Computed values

compound & case & method & remark & result \\
\hline
Si–N bond cleavage in Si(NH2)3-NHCH3 (a cluster model of SiCN) by HF in aqueous solution & 3 extra explicit H2O, [etchant] = 1 M, associative pathway & r2SCAN-D4/SMD//B3LYP-D4 & this method missed its lab check; ωB97M-V's Si-N barriers are far below those from measured etch rates & Gibbs energy barrier at 25 °C (largest rise from the reactants or any minimum reached first) 24.8 kJ/mol; log10 of the Eyring rate per bond in s⁻¹ (25 °C, 1 mol/L of etchant) 8.4 \\
hydrolysis of a silicon nitride cage cluster (Si4(NH)6, SiH-NH at the reacting corner, H at the others) at that corner's Si–N bond in water with assistance from H3PO4 & 3 extra explicit H2O, [etchant] = 1 M, associative pathway & ωB97M-V/SMD//B3LYP-D4 & this method missed its lab check; rough, as its top isn't a saddle; ωB97M-V's Si-N barriers are far below those from measured etch rates & Gibbs energy barrier at 25 °C (largest rise from the reactants or any minimum reached first) 16.1 kJ/mol; log10 of the Eyring rate per bond in s⁻¹ (25 °C, 1 mol/L of etchant) 10.0 \\
SiGe cluster model Si(GeH3)(SiH3)2-H undergoing Si-H oxidation by H2O2 in water & +3 explicit H2O, 1 M etchant, 1-step oxidation & r2SCAN-D4/SMD//B3LYP-D4 & this method missed its lab check; B3LYP-D4 and ωB97M-V disagree, so the saddle may be misplaced & Gibbs energy barrier at 25 °C (largest rise from the reactants or any minimum reached first) 100.0 kJ/mol; log10 of the Eyring rate per bond in s⁻¹ (25 °C, 1 mol/L of etchant) -4.7 \\
Si-N cleavage reaction in silicon nitride wet etching by aqueous OH⁻ (model cluster Si(OH)2F-NHSiH3) & 3 extra explicit H2O, [etchant] = 1 M, associative pathway & r2SCAN-D4/SMD//B3LYP-D4 & this method missed its lab check; ωB97M-V's Si-N barriers are far below those from measured etch rates & Gibbs energy barrier at 25 °C (largest rise from the reactants or any minimum reached first) 49.8 kJ/mol; log10 of the Eyring rate per bond in s⁻¹ (25 °C, 1 mol/L of etchant) 4.1 \\
combined attack of HF and H3O⁺ on Si(OH)3-OH with Si–O bond breaking in aqueous medium & extra explicit H2O: 3, etchant: 1 mol/L, preassociated, mechanism: associative, path: alternative to lowest found & PBE0-D3(BJ)/SMD//B3LYP-D4 & this method missed its lab check & Gibbs energy barrier at 25 °C (largest rise from the reactants or any minimum reached first) 65.0 kJ/mol \\
aqueous cleavage of the Si-O bond of Si(CH3)2-O in the ring Si(CH3)2O(SiH2O)2 (a cluster model of a low-k organosilicate) by OH⁻ & 3 extra explicit H2O, [etchant] = 1 M, associative pathway & ωB97M-V/SMD//B3LYP-D4 & this method missed its lab check & Gibbs energy barrier at 25 °C (largest rise from the reactants or any minimum reached first) 58.6 kJ/mol; log10 of the Eyring rate per bond in s⁻¹ (25 °C, 1 mol/L of etchant) 2.5; log10 of the second-order Eyring rate constant per bond in L mol⁻¹ s⁻¹ (25 °C, dilute limit) 2.5 \\
aqueous-phase In–O bond scission in the In2O3 cluster model In(OH)2(H2O)-OIn(OH)2(H2O) by HO2⁻ without O–O cleavage in the anion & 3 extra explicit H2O, [etchant] = 1 M, incoming ligand coordinates to the metal first & PBE0-D3(BJ)/SMD//B3LYP-D4 & this method missed its lab check; the metal has fewer neighbors than in many solids, so may react far more easily than its film; the metal may hold too few waters; ωB97M-V's barriers on metals are below measured ones; forms with a further bridge, which can be much lower, were left out & Gibbs energy barrier at 25 °C (largest rise from the reactants or any minimum reached first) 37.2 kJ/mol; log10 of the Eyring rate per bond in s⁻¹ (25 °C, 1 mol/L of etchant) 6.3 \\
Si–C bond cleavage in the SiC or SiCO cluster model Si(CH2SiH3)(OH)2-CH2SiH3 by F⁻ in aqueous solution & 3 extra explicit H2O, [etchant] = 1 M, associative pathway & PBE0-D3(BJ)/SMD//B3LYP-D4 & this method missed its lab check & Gibbs energy barrier at 25 °C (largest rise from the reactants or any minimum reached first) 143.3 kJ/mol; log10 of the Eyring rate per bond in s⁻¹ (25 °C, 1 mol/L of etchant) -12.3 \\
Ga–Sb bond cleavage in GaCl2(H2O)-SbH2 (a cluster model of GaSb) by HBr in aqueous solution & route starting with metal binding of the new group, in 1 M pre-associated etchant with 3 extra explicit solvent waters & LC-ωPBE-D3(BJ)/SMD//B3LYP-D4 & this method missed its lab check; the metal has fewer neighbors than in many solids, so may react far more easily than its film; the metal may hold too few waters; ωB97M-V's barriers on metals are below measured ones & Gibbs energy barrier at 25 °C (largest rise from the reactants or any minimum reached first) 60.6 kJ/mol; log10 of the Eyring rate per bond in s⁻¹ (25 °C, 1 mol/L of preassociated etchant) 2.2 \\
the aqueous cleavage of the Si-Si bond of Si(SiH3)2(OH)-SiH3 (a cluster model of silicon) by F⁻ & no further explicit waters, etchant at 1 mol/L, associative path & DLPNO-CCSD(T)/CBS//B3LYP-D4 plus ωB97M-V/SMD solvation & this method missed its lab check; with so few waters the separated reactants lie too high, so the etchant seems too reactive & Gibbs energy barrier at 25 °C (largest rise from the reactants or any minimum reached first) 27.4 kJ/mol; log10 of the Eyring rate per bond in s⁻¹ (25 °C, 1 mol/L of etchant) 8.0 \\
Si–C bond cleavage in the SiC or SiCO cluster model Si(CH2SiH3)F2-CH2SiH3 by F⁻ in aqueous solution & 3 extra explicit H2O, [etchant] = 1 M, associative pathway & PBE0-D3(BJ)/SMD//B3LYP-D4 & this method missed its lab check; B3LYP-D4 and ωB97M-V disagree, so the saddle may be misplaced & Gibbs energy barrier at 25 °C (largest rise from the reactants or any minimum reached first) 166.3 kJ/mol; log10 of the Eyring rate per bond in s⁻¹ (25 °C, 1 mol/L of etchant) -16.3 \\
aqueous cleavage of the Si-O bond of Si(CH2NH2)(OH)2-OSiH3 (a cluster model of a low-k film or a silane's monolayer) by water (helped by H3PO4) & microsolvated by 3 extra waters, 1 mol/L etchant, associative route, not the most favorable path found & PBE0-D3(BJ)/SMD//B3LYP-D4 & this method missed its lab check & Gibbs energy barrier at 25 °C (largest rise from the reactants or any minimum reached first) 64.3 kJ/mol \\
Si–Si bond oxidation in SiH2(SiH3)-SiH3 (Si cluster model) by aqueous ClO⁻ & reactants plus 3 explicit H2O, etchant conc. 1 M, multistep oxidative route & LC-ωPBE-D3(BJ)/SMD//B3LYP-D4 & this method missed its lab check & Gibbs energy barrier at 25 °C (largest rise from the reactants or any minimum reached first) 81.4 kJ/mol; log10 of the Eyring rate per bond in s⁻¹ (25 °C, 1 mol/L of etchant) -1.5 \\
aqueous cleavage of the Ge-O bond of Ge(OH)3-OSiH3 (a cluster model of SiGe's oxide) by NH2OH (by its O) & microsolvated by 3 extra waters, 1 mol/L etchant, associative route, not the most favorable path found & LC-ωPBE-D3(BJ)/SMD//B3LYP-D4 & this method missed its lab check & Gibbs energy barrier at 25 °C (largest rise from the reactants or any minimum reached first) 64.0 kJ/mol \\
the aqueous cleavage of the Ge-H bond of Ge(GeH3)2(SiH3)-H (a cluster model of SiGe) by HF2⁻ & 3 further explicit waters, etchant at 1 mol/L, direct path with no adduct & PBE0-D3(BJ)/SMD//B3LYP-D4 & this method missed its lab check; ωB97M-V's barriers for Ge and SiGe are far above those from measured etch rates & Gibbs energy barrier at 25 °C (largest rise from the reactants or any minimum reached first) 136.4 kJ/mol; log10 of the Eyring rate per bond in s⁻¹ (25 °C, 1 mol/L of etchant) -11.1 \\
Ge-Ge bond cleavage by HF in the germanium cluster model GeH(GeH3)(OH)-GeH3 in water & explicit solvation by 3 extra waters, 1 molar etchant, direct channel, not via an adduct & ωB97M-V/SMD//B3LYP-D4 & this method missed its lab check; ωB97M-V's barriers for Ge and SiGe are far above those from measured etch rates & Gibbs energy barrier at 25 °C (largest rise from the reactants or any minimum reached first) 134.2 kJ/mol; log10 of the Eyring rate per bond in s⁻¹ (25 °C, 1 mol/L of etchant) -10.7; log10 of the second-order Eyring rate constant per bond in L mol⁻¹ s⁻¹ (25 °C, dilute limit) -10.7 \\
the aqueous cleavage of the Si-O bond of Si(OH)3-OAs(OH)2 (a cluster model of arsenic-doped oxide) by water (helped by H3PO4) & 3 further explicit waters, etchant at 1 mol/L, associative path & ωB97M-V/C-PCM//B3LYP-D4 & this method missed its lab check & Gibbs energy barrier at 25 °C (largest rise from the reactants or any minimum reached first) 82.2 kJ/mol; log10 of the Eyring rate per bond in s⁻¹ (25 °C, 1 mol/L of etchant) -1.6 \\
the aqueous cleavage of the W-O bond of WO2(OH)-OWO2OH (a cluster model of WO3) by HF & 3 further explicit waters, etchant at 1 mol/L, a path on which the metal first binds the new group & DLPNO-CCSD(T)/CBS//B3LYP-D4 plus ωB97M-V/SMD solvation & this method missed its lab check; the metal has fewer neighbors than in many solids, so may react far more easily than its film; the metal may hold too few waters; ωB97M-V's barriers on metals are below measured ones; forms with a further bridge, which can be much lower, were left out & Gibbs energy barrier at 25 °C (largest rise from the reactants or any minimum reached first) 59.3 kJ/mol; log10 of the Eyring rate per bond in s⁻¹ (25 °C, 1 mol/L of etchant) 2.4 \\
NH3-promoted aqueous hydrolysis of the Si-Si bond of Si(OH)3-SiH3 (Si cluster model) & 3 extra explicit H2O, [etchant] = 1 M, associative pathway & r2SCAN-D4/SMD//B3LYP-D4 & this method missed its lab check & Gibbs energy barrier at 25 °C (largest rise from the reactants or any minimum reached first) 52.1 kJ/mol; log10 of the Eyring rate per bond in s⁻¹ (25 °C, 1 mol/L of etchant) 3.7 \\
rupture of the silicon–carbon bond of the low-k organosilicate model compound Si(OH)2F-CH3 by HF in an aqueous medium & 3 extra explicit H2O, [etchant] = 1 M, associative pathway & LC-ωPBE-D3(BJ)/SMD//B3LYP-D4 & this method missed its lab check & Gibbs energy barrier at 25 °C (largest rise from the reactants or any minimum reached first) 152.0 kJ/mol; log10 of the Eyring rate per bond in s⁻¹ (25 °C, 1 mol/L of etchant) -13.8 \\
the aqueous cleavage of the Si-Ge bond of Si(GeH3)2(OH)-GeH3 (a cluster model of SiGe) by OH⁻ & 3 further explicit waters, etchant at 1 mol/L, associative path & ωB97M-V/C-PCM//B3LYP-D4 & this method missed its lab check; ωB97M-V's barriers for Ge and SiGe are far above those from measured etch rates & Gibbs energy barrier at 25 °C (largest rise from the reactants or any minimum reached first) 49.3 kJ/mol; log10 of the Eyring rate per bond in s⁻¹ (25 °C, 1 mol/L of etchant) 4.2 \\
the aqueous cleavage of the Hf-O bond of HfF3-OSi(OH)3 (a cluster model of a silicate of Hf) by HCl & 3 further explicit waters, etchant at 1 mol/L, its parts already together, a path on which the metal first binds the new group & ωB97M-V/C-PCM//B3LYP-D4 & this method missed its lab check; the metal has fewer neighbors than in many solids, so may react far more easily than its film; the metal may hold too few waters; ωB97M-V's barriers on metals are below measured ones; forms with a further bridge, which can be much lower, were left out & Gibbs energy barrier at 25 °C (largest rise from the reactants or any minimum reached first) 32.3 kJ/mol; log10 of the Eyring rate per bond in s⁻¹ (25 °C, 1 mol/L of preassociated etchant) 7.1 \\
Si–O bond cleavage in Si(OSiH3)2(OH)-OSiH3 (a cluster model of SiO2) by H3PO4 in aqueous solution & 3 extra explicit H2O, [etchant] = 1 M, second alternative to the lowest path found, associative & ωB97M-V/C-PCM//B3LYP-D4 & this method missed its lab check & Gibbs energy barrier at 25 °C (largest rise from the reactants or any minimum reached first) 97.5 kJ/mol \\
the aqueous cleavage of the Si-O bond of SiF3-OSiH3 (a cluster model of SiO2) by water (helped by ethylenediamine) & 3 further explicit waters, etchant at 1 mol/L, a second alternative to the lowest path found, associative path & PBE0-D3(BJ)/SMD//B3LYP-D4 & this method missed its lab check; rough, as a constrained structure stands in for a saddle & Gibbs energy barrier at 25 °C (largest rise from the reactants or any minimum reached first) 49.8 kJ/mol \\